Calculated properties

Hf2NbTe6 [C2/m]
functional: rVV10
D(E) averaged from about 0.2 eV below to about 0.2 eV above E_F: 0.542 states/eV per atom
modulus of rigidity (Hill average): 14.07 GPa
Young's modulus (Voigt–Reuss–Hill average): 36.39 GPa
ν_H: 0.293

ReMo2WSe8 [Pm, no. 6], sheet, 1 layer thick
functional: optB86b-vdW
D(E) averaged from about 0.2 eV below to about 0.2 eV above E_F: 0.478 states/eV per atom

Zn4Ru [I4/m, no. 87], (110) surface, d_slab = 17.7 Å
functional: rev-vdW-DF2
D(E) averaged from about 0.2 eV below to about 0.2 eV above E_F: 0.370 states/eV per atom

InRh2Ba [R-3m, no. 166], (10-10) surface, d_slab = 8.0 Å
functional: BEEF-vdW
D(E) averaged from about 0.2 eV below to about 0.2 eV above E_F: 0.710 states/eV per atom

VHf3NbC5, (010) film, about 9 Å thick (on the ordered crystal's own axes), with Ta for the outermost Nb
functional: r²SCAN
D(E) averaged from about 0.2 eV below to about 0.2 eV above E_F: 0.193 states/eV per atom

AuCaBa2 [R3m, no. 160], (11-20) surface, d_slab = 8.9 Å
functional: r²SCAN
D(E) averaged from about 0.2 eV below to about 0.2 eV above E_F: 1.148 states/eV per atom

AlFe2, (0001) film, thickness ≈ 10 Å, indexed as {111} in the underlying cubic cell, Mn substituted for the outermost Fe
functional: r²SCAN
D(E) averaged from about 0.2 eV below to about 0.2 eV above E_F: 0.466 states/eV per atom
spin polarization near E_F: -4.28 %
maximum atom-resolved spin moment: 3.771 μB

Ta2PtSe6 [C2/m, no. 12], sheet, 1 layer thick
functional: HSE06+D3(BJ)
D(E) averaged from about 0.2 eV below to about 0.2 eV above E_F: 0.141 states/eV per atom

IrCr [Cmmm, no. 65], (100) surface, d_slab = 8.6 Å
functional: r²SCAN
remark: doubtful
D(E) averaged from about 0.2 eV below to about 0.2 eV above E_F: 0.806 states/eV per atom
spin polarization near E_F: 7.55 %
maximum atom-resolved spin moment: 3.423 μB

AuNb2 [P4/nmm, no. 129], (100) surface, d_slab = 10.1 Å
functional: LDA
D(E) averaged from about 0.2 eV below to about 0.2 eV above E_F: 0.965 states/eV per atom

Mg2Au3Ag4 [C2/m], (001) surface, 8.1 Å film
functional: r²SCAN
D(E) averaged from about 0.2 eV below to about 0.2 eV above E_F: 0.324 states/eV per atom

Pd3Cu2In [Cmmm], (010) surface, 12.3 Å film
functional: PBEsol
D(E) averaged from about 0.2 eV below to about 0.2 eV above E_F: 0.283 states/eV per atom